First-principles data

1. Cu2CdSnTe4 [I-42m]: DFT (PBEsol) (remark: doubtful: it relaxed to a cell whose proportions differ from the given one's by over 8%) cell volume per atom 29.4 Å³/atom
2. Li₃LaSb₂ [P-3m1, trigonal]: DFT (PBEsol) formation energy per atom -0.89 eV per atom
3. NaLi2MoO4 [I-42m]: PBEsol+DMFT computed electronic band gap 0.00 eV
4. Sr₂FeCrSe₆ [Fm-3m, cubic]: LAK D(E) averaged from about 0.2 eV below to about 0.2 eV above EF 0.529 states/eV per atom, spin polarisation near the Fermi level 34.79 %, max. atomic spin moment ms 3.447 μ_B
5. ordered Sn₀.₆Ge₀.₁Si₀.₃ [R3m, rhombohedral]: hybrid DFT (HSE06) (remark: doubtful: it includes the strain energy of another functional's geometry) formation energy per atom 0.16 eV per atom
6. PdPtBi2O8 [P2/m]: PBEsol+DMFT maximum long-time d-shell magnetic moment in the paramagnetic phase 0.223 μ_B, largest instantaneous d-shell magnetic moment 1.146 μ_B, ratio of the quasiparticle effective mass to the band mass 1.121
7. Ra₂LaOsO₆ [Fm-3m, cubic], +3% biaxial strain in the (001) plane: r2SCAN+rVV10 magnetic moment 0.30 μB/atom
8. Sn₂HfS₄Se₂ [C2/m, monoclinic]: r2SCAN+D3(BJ) conduction-band effective mass 0.91 m0
9. Li2RuO3 [C2/c], C2 order with 56% unlike pairs: hybrid DFT (HSE06) magnetic moment 0.33 μB/atom
10. Mg₂ScAu₂Ga₂ [R-3m, rhombohedral]: vdW-DF-cx (remark: doubtful: it includes the strain energy of another functional's geometry) formation energy per atom -0.54 eV per atom
11. Li₂Ba₂AsBi [Ama2, orthorhombic]: vdW-DF-C09 mh* (harmonic average over directions) 0.201 m0
12. ScGa₃Al₃Sb₇ [R3m, rhombohedral]: DFT (PBEsol) computed direct band gap 0.442 eV
13. Ni₅GaP [P4/mmm, tetragonal]: MACE-MPA-0 (machine-learned potential) isotropic shear modulus μ (Hill approximation) 71.80 GPa, E_Hill 189.8 GPa, stiffness matrix element C11 243.4 GPa, stiffness matrix element C12 138.9 GPa, stiffness matrix element C13 146.8 GPa, stiffness matrix element C33 248.0 GPa
14. RaMoF₆ [R-3m, rhombohedral]: LMBJ max. atomic spin moment ms 1.812 μ_B
15. Zr₃TaC₂ [C2/m, monoclinic]: HSEsol+SOC (remark: doubtful: it includes the strain energy of another functional's geometry) ΔE vs. P-3m1 order -15.31 meV/atom
16. Sr2CdZnO2Te2 [P3m1]: DFT (PBEsol) low-frequency dielectric constant 12.2
17. HfIr₂Cu [P4/mmm, tetragonal]: mBEEF cell volume per atom 14.3 Å³/atom
18. GeSi₁₁ [P31m, trigonal]: DFT-LDA (remark: doubtful) conduction-band effective mass 0.27 m0
19. FePt₂Ag [P4/mmm, tetragonal]: DFT (PBEsol) cell volume per atom 14.6 Å³/atom
20. Ir₇RhNi₂ [P3m1, trigonal], -3% uniaxial strain along [0001]: DFT (PBEsol) strain energy per atom 16.57 meV/atom, uniaxial tensile stress (negative in compression) -13.80 GPa
21. Li₂RhO₃ [Immm, orthorhombic]: DFT (PBEsol) formation energy per atom -1.50 eV per atom
22. ZrVN₂ [P3m1, trigonal], +1% biaxial strain in the (0001) plane: MACE-MPA-0 (machine-learned potential) cell volume per atom 10.6 Å³/atom
23. Ca₃SeTe₂ [P-3m1, trigonal]: DFT (r2SCAN) stiffness matrix element C13 28.03 GPa, stiffness matrix element C33 74.39 GPa, stiffness matrix element C44 34.88 GPa, VRH Poisson's ratio 0.227, polycrystalline P-wave velocity 4.444 km s⁻¹, isotropic aggregate VS 2.641 km s⁻¹
24. ordered Sr₂Zn₀.₅Cd₀.₅O₃ [C2/m, monoclinic]: hybrid DFT (HSE06) shortest center-to-vertex distance in the Zn coordination polyhedron 1.905 Å, first-shell Zn bond distance (max.) 2.149 Å